methylated amorphous SiO₂ as a model for SiOCH, with 2.8 Si–CH₃ nm⁻² and 1.4 OH nm⁻², tricarbonyl(trimethylenemethane)ruthenium adsorbed on a full inhibitor layer of tris(dimethylamino)(methyl)silane (bound by SiMe(NMe2)3 + H* → SiC5H15N2* + C2H7N; 0.7 per nm²), simulation cell cross-section 1.45 nm² | transition-state theory on optB88-vdW//r²SCAN+rVV10 (remark: not checked against measurements; one patch of a glass that a learned potential made; the slab may have a lower form; with estimated vibrations) | log10 of the molecular desorption rate constant in s⁻¹ at 150 °C 9.7 | log10 of the molecular desorption rate constant in s⁻¹ at 250 °C 11.2 | log10 of the molecular desorption rate constant in s⁻¹ at 350 °C 12.2
amorphous Si3N4 with 4.3 NH2 and 4.3 NH per nm², RuO4 adsorbed on a full inhibitor layer of pivalic acid (bound by tBuCOOH + NH2* → C5H9O2* + NH3; 3.4 per nm²), 1.16 nm² cell | transition-state theory on optB88-vdW//r²SCAN+rVV10 (remark: not checked against measurements; its electronic state is in doubt; one patch of a glass that a learned potential made; the slab has a lower form; with estimated vibrations) | log10 of the molecular desorption rate constant in s⁻¹ at 150 °C 11.6 | log10 of the molecular desorption rate constant in s⁻¹ at 250 °C 12.4 | log10 of the molecular desorption rate constant in s⁻¹ at 350 °C 12.9
bare Cu(111), tetrakis(dimethylamido)hafnium adsorbed on a full inhibitor layer of diethyl sulfide (bound by Et2S → C4H9S* + ½ H2; 2.7 per nm²), 1.48 nm² cell | transition-state theory on rev-vdW-DF2//r²SCAN+rVV10 (remark: not checked against measurements; with estimated vibrations) | log10 of the molecular desorption rate constant in s⁻¹ at 150 °C 12.8
clean Ru(0001), trichloro(cyclopentadienyl)hafnium adsorbed on a full inhibitor layer of (dimethylamino)trimethylsilane (bound by SiMe3(NMe2) → SiC5H14N* + ½ H2; 1.9 per nm²), simulation cell cross-section 1.57 nm² | transition-state theory on optB88-vdW//r²SCAN+rVV10 (remark: not checked against measurements; it binds more strongly between the inhibitors; rates may be too high at low temperature; with estimated vibrations) | log10 of the molecular desorption rate constant in s⁻¹ at 150 °C 11.4 | log10 of the molecular desorption rate constant in s⁻¹ at 250 °C 12.7
clean W(110), NH3 adsorbed on a full inhibitor layer of (dimethylamino)trimethylsilane (bound by SiMe3(NMe2) → SiC5H14N* + ½ H2; 2.0 per nm²), simulation cell cross-section 1.48 nm² | transition-state theory on r²SCAN+rVV10 (remark: this method missed its lab check on layers' densities and losses; includes a rearrangement of the surface) | log10 of the molecular desorption rate constant in s⁻¹ at 150 °C 12.8
silicon (100) surface, 2×1 dimer reconstruction, with one chlorine atom on each dimer atom, PH3 adsorbed, simulation cell cross-section 1.18 nm² | transition-state theory on rev-vdW-DF2//r²SCAN+rVV10 (remark: not checked against measurements) | log10 of the molecular desorption rate constant in s⁻¹ at 350 °C 13.1 | log10 of the molecular desorption rate constant in s⁻¹ at 450 °C 13.1
amorphous Al2O3 with 7.2 OH per nm², H2 adsorbed on a full inhibitor layer of acetic acid (bound by AcOH + OH* → C2H3O2* + H2O; 5.4 per nm²), 1.11 nm² cell | transition-state theory on HSE06-D3(BJ)//r²SCAN+rVV10 (remark: r2SCAN+rVV10 missed its lab check on layers' densities and losses; one patch of a glass that a learned potential made; the reference surface relaxed to a lower form; the slab has a lower form) | log10 of the molecular desorption rate constant in s⁻¹ at 250 °C 13.0 | log10 of the molecular desorption rate constant in s⁻¹ at 350 °C 13.0 | log10 of the molecular desorption rate constant in s⁻¹ at 450 °C 13.0
clean TiN(100), tricarbonyl(cycloheptatriene)molybdenum adsorbed on a full inhibitor layer of butanethiol (bound by BuSH → C4H9S* + ½ H2; 5.6 per nm²), less one molecule per cell,, simulation cell cross-section 1.78 nm² | transition-state theory on optB88-vdW//r²SCAN+rVV10 (remark: not checked against measurements; the reference layer relaxed to a lower form; with estimated vibrations) | log10 of the molecular desorption rate constant in s⁻¹ at 150 °C 10.5 | log10 of the molecular desorption rate constant in s⁻¹ at 250 °C 12.0 | log10 of the molecular desorption rate constant in s⁻¹ at 350 °C 12.9